Computed values

| Compound | Space group | System | Method | Remark | Result | experiment |
|---|---|---|---|---|---|---|
| MgGaBr3 | Pnma | - | r²SCAN | - | r2SCAN high-frequency relative permittivity 3.89 | - |
| Co17Ni12 | I-43m | - | r²SCAN | - | cell volume per atom 10.8 Å^3/atom | - |
| Pt4NiCa | Cmmm | - | r²SCAN | - | calculated energy gap 0.00 eV | - |
| BN | P63mc | - | r2SCAN+D4 | - | ρ_calc 3.52 g cm⁻³; energy relative to the most stable decomposition products 37 meV/atom | BN (zincblende, F-43m): density = 3.45 g/cm³ (298 K) |
| Ca4LaAsSe4 | I4/m | (100) surface | r2SCAN+rVV10 | - | specific surface energy 0.75 J/m² | - |
| BeB12H10 | C2/c | - | r²SCAN | - | formation enthalpy -0.21 eV/atom | - |
| MoSb2O8 | P21 | - | r2SCANh | - | cell volume per atom 11.8 Å^3/atom | - |
| Pa2ThTe9 | P-1 | - | optB86b-vdW | - | formation enthalpy -0.83 eV/atom | - |
| In3Cu3Pd4Ni2 | P4/mmm | - | r²SCAN | - | shear modulus of elasticity 40 GPa; E-modulus 111 GPa | - |
| Lu2C | P-3m1 | - | r²SCAN | the magnetic order is undecided | total magnetic moment per atom 0.08 μB/atom | - |
| SnCdAs4 | Pnma | - | r2SCAN+rVV10 | - | ρ_calc 5.35 g cm⁻³; energy relative to the most stable decomposition products 161 meV/atom; cohesion energy 2.80 eV/atom | - |
| W20Ta14CsSb4 | P4/mmm | - | r²SCAN | - | cell volume per atom 19.1 Å^3/atom | - |
| Al9Co2La | P6/mmm | - | a search for other structures (r2SCAN, from learned potentials' guesses) | - | energy difference E(lowest other structure found) − E(crystal) 31 meV/atom | - |
| AgCuO2 | R-3m | - | r²SCAN | - | total magnetic moment per atom 0.00 μB/atom | - |
| Th3FeNiN5 | C2/m | - | r2SCAN+rVV10 | - | formation enthalpy -1.39 eV/atom | - |
| TiLuGd2O5N | Cmc21 | - | r²SCAN | the magnetic order is undecided | min(E_non-FM) − E_FM -1 meV per magnetic atom | - |